Computed values

Q: What does ωB97M-V//ωB97X-D3(BJ) give for the gas-phase dissociative ionization e⁻ + Co(OAc) → Co + OAc⁺ (rearranged) + 2 e⁻ (remark: not checked against measurements)?
A: The minimum energy thermochemically required for the reaction at 0 K is 11.71 eV.